First-principles data

We ran DFT-r2SCAN on substitutional F on the N site at a pure-edge threading dislocation (b = a) in hexagonal GaN (gallium(III) nitride) in P6_3mc (Burgers vector 1/3⟨11-20⟩, line along [0001], glide plane (1-100), core structure: 5/7 ring, one defect per 10.4 Å of line) and found that its F nearest-neighbour distance at the dislocation core (q = 0) is 1.93 Å, its Löwdin charge on F at the dislocation core in charge state 0 is -0.39 e, its distance of the lowest-energy site from the dislocation core centre, charge state 0 is 1.4 Å and its excess Voronoi volume, in the undecorated dislocation core, of the lowest-energy site for defect charge 0 is -3.5 %.